Within PBEsol on HSE06 geometries, Si at the Hf position complexed with C at the O position in monoclinic HfO₂ [P2₁/c] (charge -1, spin 1/2, on the O site with 4 Hf at a mean 2.20 Å, about C1 symmetry, nucleus: O with 3 Hf at 2.06 to 2.11 Å, 2.56 Å from the atom with the most spin) (remark: this charge is never the stable one) is found to have a ¹⁷O isotropic hyperfine coupling constant of -27.4 MHz, a uniaxial hyperfine constant b of the oxygen-17 nucleus (A∥ = a + 2b) of -14.7 MHz, a ¹⁷O NQCC of 1.22 MHz and a site spin magnetisation (Voronoi-cell integration) of 0.096 electrons.
Hf at the Al position in θ-Al₂O₃ (charge 0, spin 1/2, on the Al site with 6 O at a mean 1.93 Å, about Cs symmetry, nucleus: O with 3 Al at 1.75 to 1.88 Å, 3.43 Å from the atom with the most spin) was studied in DD-PBE0 on HSE06 geometries, where its ¹⁷O isotropic hyperfine coupling constant equals -27.9 MHz, its uniaxial hyperfine constant b of the oxygen-17 nucleus (A∥ = a + 2b) equals -2.70 MHz, its ¹⁷O NQCC equals 2.96 MHz and its site spin magnetisation (Voronoi-cell integration) equals 0.039 electrons.